First-principles data

We ran r2SCAN on triclinic Ba8 F40 La1 Rh7 (1-10) [P-1] (remark: perhaps lowered by a distortion) and found that its E_surf is 0.52 J/m^2. When tetragonal Mo9 Ni1 Si6 (110) [I-42m] (spin-restricted) is calculated with r2SCAN, the E_surf is 2.50 J/m^2. When the (010) surface of Be15NiO16 [P1] is calculated with r2SCAN, the E_surf is 1.37 J/m^2. When orthorhombic B4 Co5 Mg2 (130) [Fmmm] is calculated with r2SCAN, the E_surf is 2.18 J/m^2. When orthorhombic Ba2 O5 Sc2 (210) [Pbam] is calculated with r2SCAN, the E_surf is 0.95 J/m^2. When the (20-21) surface of Co3Si [P63/mmc] is calculated with r2SCAN, the E_surf is 2.02 J/m^2. We ran r²SCAN+rVV10 on cubic Al1 O1 Sc3 (111) [Pm-3m] and found that its E_surf is 1.62 J/m^2. We ran r2SCAN on the (101) surface of Mg24Zn4Ni3SnO32 [I4/mmm] (remark: may be polar) and found that its E_surf is 1.27 J/m^2. When monoclinic Ge1 Sc2 Te4 (100) [C2/m] is calculated with r²SCAN+rVV10, the E_surf is 0.29 J/m^2. We ran r2SCAN on the (311) surface of Ni2TiSi [Fm-3m] (no spin) and found that its E_surf is 2.02 J/m^2. When tetragonal Ga5 Ti2 Zr1 (100) [P4/mbm] is calculated with r²SCAN+rVV10, the E_surf is 1.73 J/m^2. We ran r²SCAN+rVV10 on hexagonal Ge2Sb2Te5 (0001) and found that its E_surf is 0.16 J/m^2. We ran r2SCAN on cubic Os1 Si1 V6 (321) [Pm-3] and found that its E_surf is 3.11 J/m^2. We ran r2SCAN on rhombohedral C3 Ga2 Zr5 (01-12) [R-3m] and found that its E_surf is 1.80 J/m^2. When orthorhombic Cd1 Ir2 Sm2 (112) [Immm] is calculated with r2SCAN, the E_surf is 1.14 J/m^2. We ran r2SCAN on hexagonal Ru3 W1 (0001) [P63/mmc] and found that its E_surf is 2.59 J/m^2. We ran r2SCAN on tetragonal Ga3 Ta5 (411) [I4/mcm] and found that its E_surf is 2.47 J/m^2. When tetragonal B4 Sr1 (110) [P4/mbm] is calculated with r²SCAN+rVV10, the E_surf is 2.02 J/m^2. When cubic Ca6 Ge1 O8 (211) [Fm-3m] is calculated with r2SCAN, the E_surf is 1.38 J/m^2. We ran r2SCAN on tetragonal Cu2 Ti1 V1 (103) [P4/nmm] and found that its E_surf is 2.11 J/m^2. We ran r²SCAN+U on rhombohedral Bi3 Fe3 O12 Sr1 Ti1 (0001) [R3] and found that its E_surf is 1.04 J/m^2. We ran r²SCAN+rVV10 on the (132) surface of In5As3Se3 [Pmm2] and found that its E_surf is 0.63 J/m^2. When triclinic Bi1 Ge4 P15 Si4 Zn8 (001) [P1] is calculated with r2SCAN (remark: may be polar), the E_surf is 0.94 J/m^2. When hexagonal B2 La1 Ni8 Sr1 (0001) [P6/mmm] (spin-restricted) is calculated with r2SCAN, the E_surf is 1.83 J/m^2. We ran RPBE on tetragonal Co2 Fe1 (102) [P4/mmm] and found that its E_surf is 2.20 J/m^2. When triclinic NiV2O6 (100) is calculated with r²SCAN+U+rVV10, the E_surf is 0.96 J/m^2. When monoclinic F6 Sn1 Zr1 (010) [P2/c] is calculated with r²SCAN+rVV10, the E_surf is 0.23 J/m^2. When orthorhombic Ru2 Ta1 (112) [Pnma] is calculated with r2SCAN, the E_surf is 3.01 J/m^2. We ran r²SCAN+rVV10 on monoclinic Cu1 Ga5 Se8 (100) [C2] and found that its E_surf is 0.60 J/m^2. We ran r2SCAN on the (001) surface of AlGe [Pbca] and found that its E_surf is 0.87 J/m^2. We ran r2SCAN on monoclinic Sc2 Zr1 (100) [C2/m] and found that its E_surf is 1.22 J/m^2. When tetragonal Nb1 Se2 Ta3 (001) [P4mm] is calculated with vdW-DF-cx, the E_surf is 0.29 J/m^2.